| Formula | Symmetry | System | Theory | DFT-RPBE adsorption energy E_ad of molecularly adsorbed N2 [eV] |
|---|---|---|---|---|
| YCo4B | P6/mmm | (10-10) surface | RPBE | -1.27 |